[DFT-r2SCAN] titanium silicide Ti₅Si₃ (space group P6₃/mcm, no. 193), chlorine diffusing interstitially, highest-lying saddle-point configuration for chlorine migration in the [001] direction, 3-fold coordinated by titanium: vibrational energy ħω of Cl in the fixed host (lower of two modes across the path) = 49 meV, vibrational energy ħω of Cl in the fixed host (higher of two modes across the path) = 49 meV